crystal	case	method	Si-Si distance at the transition state (a bond that the reaction forms) [Å]	H-Si distance at the transition state (a bond that the reaction forms) [Å]	Si-H distance at the transition state (a bond that the reaction breaks) [Å]	lower bound on the transition state's imaginary frequency [cm-1]
otherwise H-passivated Si(110) surface	reaction SiH3Cl(g) → SiH2Cl* + H* (dissociative adsorption) at two top atoms that face each other across a trough (bare Si and bare Si), 1.25 nm² cell	r2SCAN+rVV10	3.00	2.19	1.56	412